Computed values

Calculations on Al1 Ga1 Lu1 N3 in No. 44 with PBE0@PBE yield a theoretical smallest direct gap of 3.391 eV.
With PBE, we obtain for Ba2 Bi1 Mn2 Sb3 in No. 107 (-3% isotropic strain within the (001) plane) a volume of 30 Å³/atom.
Calculations on CoCu2Al in Immm (+1.5% biaxial strain in the (001) plane, other dimensions held) with PET-OMat-S (machine-learned potential) yield an energy relative to the unstrained cell of 6.111 meV/atom and a mean in-plane stress, positive in tension of 5.215 GPa.
Calculations on wurtzite cadmium(II) selenide in No. 186 with PBE (remark: doubtful: it includes the strain energy of another functional's geometry) yield an energy relative to the zinc blende structure of 1.45 meV/atom.
With PBEsol, we obtain for Hg1 K1 Na1 Te2 in No. 115 (remark: without LO-TO splitting) a highest zone-center phonon of 158 cm-1.
With r2SCAN, we obtain for In3 S1 Te2 in No. 164 a density of states within about 0.2 eV of the Fermi level of 0.414 states/eV per atom.
Calculations on NbSi3C2Ge2 in P3m1 with GFN1-xTB (tight binding) yield a bulk modulus of 97 GPa.
Calculations on Co3 Fe4 Ni1 in No. 65 (ε_biax = -1.5% in the (001) plane, all other strains zero) with MEAM (force field) yield an energy relative to the unstrained cell of 8.620 meV/atom and a mean in-plane stress, positive in tension of -8.265 GPa.